DFT results

[HSE06 ΔSCF on r2SCAN geometries] indium phosphide, C–vacancy defect pair (C_{P}–Va_{P}), charge 0, atom: P with 4 In at 2.53 to 2.59 Å, 4.2 Å from the defect (remark: such values missed their lab check, which had only other elements; one k-point can split like atoms by about 0.3 eV): core-level P 2p binding-energy shift (relative to the perfect crystal) = 0.16 eV